Simulation summary

Calculations on aqueous [Pb(C6H6O7)(H2O)5] (pentagonal pyramidal, singlet, ligand bound by 1 carboxyl O, protonated at alcohol O and carboxyl O; ligand, in any protonation state: citrate) with B3LYP-D4/C-PCM with 12 explicit outer waters yield an average Pb–O(carboxyl) bond length of 2.411 Å, a mean Pb–O(water) bond distance of 2.705 Å, a number of solute–H···OH₂ hydrogen bonds to the outer waters of 5 and a number of hydrogen bonds accepted from outer-sphere water molecules of 8.